{"formula": "orthorhombic Ba2H8O8Pt", "sg": "Pbca, #61", "xc": "DFT-r2SCAN", "electrons per atom (filled shells, Ba 5p)": 5.9, "band centre from the valence band top (filled shells, Ba 5p) [eV]": -11.08, "electrons per atom (filled shells, Pt 5d)": 7.7, "band centre from the valence band top (filled shells, Pt 5d) [eV]": -3.27, "electrons per atom (filled shells, O 2p)": 5.1, "band centre from the valence band top (filled shells, O 2p) [eV]": -3.40}
{"formula": "orthorhombic GaHf2Ir5", "sg": "Pbam, #55", "xc": "DFT-r2SCAN", "quadrupole coupling size (Ga) [MHz]": 18.5, "highest NQR line (Ga) [MHz]": 9.96}
{"formula": "orthorhombic BaNi2P4", "xc": "DFT-r2SCAN", "mean interband ε2 from 800 to 2500 nm": 17}
{"formula": "CsSrVBr6", "sg": "P312", "xc": "r²SCAN+U+rVV10", "electron mass (in the ab plane) [m_e]": 12, "electron mass (along c) [m_e]": 12}
{"formula": "rhombohedral LiO8", "sg": "R-3m, #166", "xc": "r²SCAN+rVV10", "mean Bader basin volume (Li) [Å³]": 3.0, "mean Bader basin volume (O) [Å³]": 12.7}
{"formula": "monoclinic Li2O3Pb", "sg": "C2/c, #15", "xc": "r²SCAN + spin-orbit coupling", "valence spin splitting [meV]": 0.00, "valence spin splitting coefficient α [eV Å]": 0.00, "conduction spin splitting [meV]": 0.00, "conduction spin splitting coefficient α [eV Å]": 0.00}
{"formula": "monoclinic FLaSe2", "sg": "C2/m, #12", "xc": "DFT-HSE06", "computed band gap [eV]": 1.11}
{"formula": "monoclinic BiCl6CuK", "sg": "C2, #5", "xc": "r²SCAN+rVV10 shifted to the HSE06 gap", "refractive index at 589 nm (at 34° from c)": 1.82, "refractive index at 589 nm (at 39° from a)": 1.94, "refractive index at 589 nm (along b)": 1.95}
{"formula": "orthorhombic F2Ge", "sg": "P212121, #19", "xc": "r²SCAN+rVV10", "elastic constant (C44) [GPa]": 15.3, "elastic constant (C55) [GPa]": 8.7, "elastic constant (C66) [GPa]": 17.0}
{"formula": "Lu2NiTiO6", "sg": "R-3", "xc": "r²SCAN+U", "electron mass (in the ab plane) [m_e]": 6.9, "electron mass (along c) [m_e]": 3.5}
{"formula": "tetragonal F10K4Mn3", "sg": "I4/mmm, #139", "xc": "r²SCAN+U", "largest spin moment within a sphere [μB]": 4.23}
{"formula": "Ag6RhF12", "sg": "R-3", "xc": "DFT-r2SCAN", "bulk modulus [GPa]": 65}
{"formula": "tetragonal Ir3Sn4Sr2Zn", "sg": "P-4m2, #115", "xc": "DFT-r2SCAN", "colour CIELAB (L*)": 79, "colour CIELAB (a*)": -6, "colour CIELAB (b*)": 6, "colour CIELAB (C*)": 8}
{"formula": "monoclinic PbSe2", "sg": "C2/m, #12", "xc": "r²SCAN+rVV10", "volume [Å³ per atom]": 30.0}
{"formula": "orthorhombic C2UW", "sg": "Pnma, #62", "xc": "DFT-r2SCAN", "states at the Fermi level [per eV per atom]": 0.56}
{"formula": "monoclinic BiCe2Cs3Se6", "sg": "C2/m, #12", "xc": "r²SCAN+rVV10", "electron mass (at 3° from a) [m_e]": 23, "electron mass (along b) [m_e]": 26}
{"formula": "La2Ir3PtP4", "sg": "P-4m2", "xc": "DFT-r2SCAN", "nearest neighbours (Ir–P) [Å]": 2.37, "nearest neighbours (Pt–P) [Å]": 2.52, "nearest neighbours (La–P) [Å]": 3.15}
{"formula": "cubic InTi6Zn", "sg": "Pm-3, #200", "xc": "DFT-r2SCAN", "volume [Å³ per atom]": 17.1}
{"formula": "Li4Ge3SiO10", "sg": "P1", "xc": "DFT-r2SCAN", "gap slope with pressure [meV/GPa]": 36.7, "computed gap slope with log volume [eV]": -2.11, "computed least direct gap slope with log volume [eV]": -2.11, "hydrostatic bulk modulus [GPa]": 57.3}
{"formula": "Ca2RhAgN", "sg": "P4/mmm", "xc": "DFT-r2SCAN", "shear modulus [GPa]": 43.7, "Young's modulus [GPa]": 111, "Poisson ratio": 0.27, "density [g/cm³]": 5.29, "hydrostatic bulk modulus [GPa]": 72.9, "universal anisotropy index": 1.6}
{"formula": "monoclinic Al2As3K3", "sg": "P21/m, #11", "xc": "r²SCAN+rVV10", "electron density of states mass [m_e]": 0.37, "effective density of conduction states at 300 K [per cm³]": 5.7e+18, "distance to the next conduction band [eV]": 0.09, "hole mass [m_e]": 1.2, "hole density of states mass [m_e]": 1.4, "effective density of valence states at 300 K [per cm³]": 4.1e+19}
{"formula": "rhombohedral F3Nb2O3", "sg": "R-3m, #166", "xc": "DFT-r2SCAN", "colour CIELAB (L*)": 20, "colour CIELAB (a*)": 35, "colour CIELAB (b*)": -17, "colour CIELAB (C*)": 39}
{"formula": "monoclinic CuF8HgLi2", "sg": "C2/m, #12", "xc": "DFT-r2SCAN", "distance to the next valence band of its spin [eV]": 0.35}
{"formula": "Ga2BiSb", "sg": "I-42d", "xc": "r²SCAN+rVV10", "states at the Fermi level [per eV per atom]": 0.003}